PET-OMat-S (machine-learned potential) predicts that CuHf (Pm-3m) has an isotropic shear modulus μ (Hill approximation) of 29.03 GPa, an E_Hill of 80.78 GPa, an elastic constant C11 of 143.1 GPa, an elastic constant C12 of 114.5 GPa, an elastic constant C44 of 46.50 GPa and a νH of 0.392.
GGA-PBEsol predicts that Li2NaKRb4Te4 (I-42m) has an isotropic shear modulus μ (Hill approximation) of 7.54 GPa, an E_Hill of 19.72 GPa, an elastic constant C11 of 29.65 GPa, an elastic constant C12 of 8.19 GPa and an elastic constant C13 of 13.32 GPa.
r²SCAN predicts that BaYAgTe3 (barium yttrium silver telluride) (Cmcm) has an isotropic shear modulus μ (Hill approximation) of 18.71 GPa, an E_Hill of 48.20 GPa, a νH of 0.288, a polycrystalline longitudinal elastic wave velocity vl of 3.222 km s⁻¹ and a shear sound speed (polycrystalline) of 1.758 km s⁻¹.
HSE gives the Ir-Rh-Cd compound IrRh6Cd (P4/mmm) (lattice fixed to that of IrRh6Zn) an isotropic shear modulus μ (Hill approximation) of 163.7 GPa, an E_Hill of 419.3 GPa, an elastic constant C11 of 497.8 GPa, an elastic constant C12 of 230.5 GPa, an elastic constant C13 of 237.7 GPa and an elastic constant C33 of 464.6 GPa.
LDA+U predicts that ScCr2AlO6 (R3) has an isotropic shear modulus μ (Hill approximation) of 114.2 GPa, an E_Hill of 295.0 GPa, an elastic constant C11 of 391.6 GPa, an elastic constant C12 of 181.1 GPa, an elastic constant C13 of 162.8 GPa and an elastic constant C33 of 340.5 GPa.
GFN1-xTB (tight binding) gives SnSi4 (tin silicide) (I4_1/amd) an isotropic shear modulus μ (Hill approximation) of 35.17 GPa, an E_Hill of 92.13 GPa, an elastic constant C11 of 134.8 GPa, an elastic constant C12 of 41.73 GPa, an elastic constant C13 of 63.81 GPa and an elastic constant C33 of 118.1 GPa.
GGA-PBEsol predicts that Ga2AgS3Cl (Cm) has an isotropic shear modulus μ (Hill approximation) of 15.54 GPa, an E_Hill of 40.19 GPa, a νH of 0.293, a polycrystalline longitudinal elastic wave velocity vl of 3.693 km s⁻¹ and a shear sound speed (polycrystalline) of 1.997 km s⁻¹.
PET-MAD-S 1.6 (machine-learned potential) gives the Sc-Ti-Pd compound Sc3TiPd4 (I4/mmm) an isotropic shear modulus μ (Hill approximation) of 33.35 GPa, an E_Hill of 90.88 GPa, an elastic constant C11 of 161.0 GPa, an elastic constant C12 of 77.81 GPa, an elastic constant C13 of 93.15 GPa and an elastic constant C33 of 142.1 GPa.